Crystal & Symmetry & Method & Remark & Formation energy from the elements [eV atom⁻¹] \\
\hline
orthorhombic TaVO$_5$ & No. 25 & PBE & - & -2.5 \\
tetragonal Ba$_4$Al$_2$TaNbO$_{12}$ & No. 139 & MACE-MPA-0 (machine-learned potential) & - & -3.0 \\
Eu5Si2Sb2 & Cmce & PBE+U & - & -0.7 \\
Heusler MnRh2Ge & Fm-3m & PBEsol & - & -0.4 \\
Nb5N6 & P63/mcm & PBEsol & - & -1.3 \\
Cd4SnGeSi2N8 & P1 & PBE+D3 & doubtful: it includes the strain energy of another functional's geometry & -0.2 \\
cubic TiNi$_2$Al & No. 225 & PET-OMat-S (machine-learned potential) & - & -0.6 \\
monoclinic Cs$_2$SiSe$_4$ & No. 12 & PBEsol & - & -0.9 \\
tetragonal Eu$_3$AlO$_4$F & No. 140 & PBE+U & - & -3.4 \\
cubic Co$_2$PtGe & No. 225 & r2SCAN & doubtful & 0.0 \\
tetragonal NbSiC$_2$ & No. 115 & r2SCAN & - & 0.1 \\
Na2TaNbO6 & P4/mmm & r2SCAN & doubtful: it includes the strain energy of another functional's geometry & -2.8 \\
trigonal Fe$_2$Pt & No. 164 & PET-OMat-S (machine-learned potential) & - & 0.0 \\
hexagonal TbCdAs & No. 187 & PBEsol & - & -0.6 \\
NaPSe2 & C2/m & rSCAN & doubtful: it includes the strain energy of another functional's geometry & -0.6 \\
orthorhombic Ga$_4$AsBi$_3$ & No. 38 & r2SCAN+SOC & doubtful: it includes the strain energy of another functional's geometry & -0.1 \\